Cu2GaAlSe2S2 (space group C2), Si on Ga's site
functional: r2SCAN with HSE06 band edges
remark: further charges may be stable
transition level above valence band (+1/-1): 1.92 eV
transition level below conduction band (+1/-1): 0.25 eV